compound & system & method & remark & areal density of N(film)–Ir(electrode) contacts [per nm²] & minimum N(film)–Ir(electrode) interatomic distance d_min [Å] & avg. contact length, film N to electrode Ir [Å] & areal density of Al(film)–Ir(electrode) contacts [per nm²] & minimum Al(film)–Ir(electrode) interatomic distance d_min [Å] & avg. contact length, film Al to electrode Ir [Å] \\
\hline
Ir(111)/w-Al0.86B0.14N(0001)/Ir(111) capacitor in short circuit & 8 cation monolayers, minority cation in zigzag chains, fcc Ir lattice-matched to the film, abrupt monodomain model, interface on the head side of the polarization & r2SCAN+rVV10 & not checked against measurements & 1.8 & 2.28 & 2.28 & 25.1 & 2.49 & 2.77 \\